Crystal & Symmetry & System & Functional & Remark & Result \\
\hline
m-hafnium oxide & - & Zr_Hf-La_Hf associate, charge +2, spin 3/2, about C1 symmetry, nucleus: Zr with 7 O at 2.05 to 2.19 Å, part of the defect, 7.86 Å from the atom with the most spin & r²SCAN on HSE06 geometries & - & C_Q(⁹¹Zr) 11.0 MHz; spin density integrated over the atom's Voronoi cell -0.023 electrons \\
Ga2O3 in the amorphous phase & - & O atom (bonded to 3 Ga; 2.06 Å from the defect) at an O vacancy (charge +2; the missing O was bonded to 3 Ga; nearest metals Ga at 1.6 Å, Ga at 2.5 Å, Ga at 2.7 Å, Ga at 3.2 Å and Ga at 3.3 Å) & LAK on r²SCAN geometries & such values missed their lab check; a learned potential made the glass & nuclear quadrupole coupling constant C_Q of ¹⁷O 5.52 MHz \\
amorphous SiO2 slab bearing 4.1 OH per square nanometer of surface & - & band of the rock of CH3 bonded to N (mixed with the antisymmetric N-C stretch of CH3 bonded to N; the 4th highest in wavenumber of 4 such; one mode per cell) at the reacting site before the step O-H* + O-SiMe2(NMe2)* → (O)2SiMe2* + HNMe2 (earlier: SiMe2(NMe2)2 binds at O-H and loses NMe2 as HNMe2), slab model with a cell area of 1.5 nm² & r²SCAN+rVV10 & one small patch, and a learned potential made the glass & proportion of the band due to the named motion 53 % \\
a-In-Zn-O (cation ratio In:Zn = 2:1) & - & O atom (bonded to 1 In and 3 Zn; 3.41 Å from the defect) at interstitial H (charge -1; as H on metal; nearest metals Zn at 1.7 Å, In at 1.9 Å, In at 2.7 Å, In at 3.1 Å and In at 3.2 Å) & r2SCAN meta-GGA & such values missed their lab check; a learned potential made the glass; usually not the lowest form at this charge & nuclear quadrupole coupling constant C_Q of ¹⁷O 1.93 MHz; quadrupolar asymmetry parameter η_Q 0.85 \\
the gas-phase ligand exchange Al(C2H5)2Cl + Zn(C2H5)2 → Al(C2H5)3 + Zn(C2H5)Cl & - & - & transition-state theory with Eckart tunneling on PW6B95-D3(BJ)//ωB97X-D3(BJ) & not checked against measurements; overstated, as the saddle lies below the reactants & log10 k at 100 °C (high-pressure limit, k in cm³ molecule⁻¹ s⁻¹) -13.8; log10 k at 200 °C (high-pressure limit, k in cm³ molecule⁻¹ s⁻¹) -14.2; log10 k at 300 °C (high-pressure limit, k in cm³ molecule⁻¹ s⁻¹) -14.4; log10 k at 400 °C (high-pressure limit, k in cm³ molecule⁻¹ s⁻¹) -14.6 \\
•N≡Si2Ga dangling bond with an added F, near the interface of Si3N4 on polar-face Al0.25Ga0.75N & - & 1.1 Å into a-Si3N4 from interface 1, where Si3N4 meets the metal-polar (0001) face of Al0.25Ga0.75N & HSE06 hybrid DFT & one site in one model; the passivant also bonds to other atoms & total spin magnetization in charge state +2 0.00 μB; shortest bond length of the F atom, to N, charge state +2 1.414 Å; q_IAO(F), charge state +2 -0.17 e \\
4H-SiC(0001):H, one H atom per outermost Si & - & reaction Si-H* + ZnEt2 → Si-ZnEt* + C2H6 (ligand exchange on a hydrogen-ended surface), computational cell spanning 0.98 nm^2 & rev-vdW-DF2//r²SCAN+rVV10 & not checked against measurements; on the hexagonally stacked one of this polytype's two terraces & pre-reaction adsorption energy (negative = energetically favorable) -0.38 eV; energy of the separated products relative to the separated reactants -0.80 eV; net energy change for adsorption plus surface reaction, starting from separated reactants and excluding product desorption -0.99 eV; energy required to desorb the gaseous product 0.19 eV \\
MgZn3Se4 & P-43m & Sn_Zn defect, atomically ordered alloy & r²SCAN with HSE06 band edges & - & 0–0 transition energy for electron capture starting from charge state +2 1.48 eV; reorganisation energy λ for electron capture by a centre of charge +2 0.62 eV; average vibrational quantum for electron capture by a centre of charge +2 25 meV; lower-bound Huang-Rhys factor for capture of an electron by the defect with charge +2 24.8; classical barrier for nonradiative electron capture in the +2 charge state 0.30 eV; emission FWHM at 300 K for electron capture in charge state +2 0.44 eV \\